Calculated properties

bare Mo(110), Al atom (in C2H6Al; bonded to 2 C, and to 3 Mo of the surface) of the adsorbed product of the step AlHMe2 → AlMe2* + H*, coverage 0.89 per nm² | r²SCAN+rVV10 (remark: the product may have lower forms) | shortest bond length Al-C 1.96 Å | longest bond length Al-C 2.09 Å | shortest bond length Al-Mo (to the surface) 2.69 Å | longest bond length Al-Mo (to the surface) 2.79 Å | height above the adsorbate-free surface's top heavy atom 2.2 Å